DFT results

LaSeO [Cmce] by evGW0@PBEsol → optical absorption threshold at 10 per micron 4.108 eV, R(589 nm) 17.09 %, refractive index at 589 nm 2.409, extinction coefficient k at 589 nm 0.000, refractive index at 193 nm 2.197, extinction coefficient k at 193 nm 1.209
NiAs-type PdTe, +3.38% [0001]/[1-100] shear strain by mBEEF → electronic density of states near the Fermi level (within about 0.2 eV) 0.497 states/eV per atom, average Fermi velocity 6.043 10⁵ m/s
C8H7BrO2 [P-1], +2% biaxial strain in the (001) plane, other dimensions held by r²SCAN+D3(BJ) → strain energy Es 0.572 meV atom⁻¹, average in-plane stress (tensile positive) 0.373 GPa
Au6InGe [I4/mmm] by r2SCAN → formation energy per atom 0.0 eV per atom